With r2SCAN+rVV10, we obtain for La₈P₃Se₅ in R3̄m a shear modulus of 42.1 GPa, a Young's modulus of 106 GPa, a Poisson ratio of 0.27, a density of 5.94 g/cm³, a hydrostatic bulk modulus of 75.7 GPa and a universal anisotropy index of 1.6.
Calculations on YCoGa₃Ge in I4mm with r2SCAN meta-GGA yield a shear modulus of 56.9 GPa, a Young's modulus of 143 GPa, a Poisson ratio of 0.26, a density of 6.90 g/cm³, a hydrostatic bulk modulus of 97.1 GPa and a universal anisotropy index of 0.13.
With r2SCAN meta-GGA, we obtain for Sr₂Pt₂O₇ in Fd3̄m a shear modulus of 69.7 GPa, a Young's modulus of 182 GPa, a Poisson ratio of 0.31, a density of 7.82 g/cm³, a hydrostatic bulk modulus of 157 GPa and a universal anisotropy index of 0.20.
Calculations on La₃CoGaS₇ in P6₃ with r2SCAN meta-GGA yield a shear modulus of 27.1 GPa, a Young's modulus of 70.3 GPa, a Poisson ratio of 0.30, a density of 4.67 g/cm³, a hydrostatic bulk modulus of 56.2 GPa and a universal anisotropy index of 1.3.
With r2SCAN+rVV10, we obtain for BiSnBS₄ in P2₁ a shear modulus of 13.9 GPa, a Young's modulus of 34.9 GPa, a Poisson ratio of 0.25, a density of 4.76 g/cm³, a hydrostatic bulk modulus of 22.0 GPa and a universal anisotropy index of 2.9.
Calculations on LiSi₂N₃ in Cmc2₁ with r2SCAN meta-GGA yield a shear modulus of 132 GPa, a Young's modulus of 314 GPa, a Poisson ratio of 0.19, a density of 3.00 g/cm³, a hydrostatic bulk modulus of 169 GPa and a universal anisotropy index of 0.09.
With r2SCAN meta-GGA, we obtain for V₄C₃ in Cmmm a shear modulus of 168 GPa, a Young's modulus of 413 GPa, a Poisson ratio of 0.23, a density of 5.77 g/cm³, a hydrostatic bulk modulus of 256 GPa and a universal anisotropy index of 0.18.
With r2SCAN meta-GGA, we obtain for TiRhIrIn in I4̄m2 a shear modulus of 92.3 GPa, a Young's modulus of 242 GPa, a Poisson ratio of 0.31, a density of 12.2 g/cm³, a hydrostatic bulk modulus of 212 GPa and a universal anisotropy index of 0.40.